* (0001) Al2Ti3N2 surface [R-3m]: r²SCAN+rVV10 work function 4.15 eV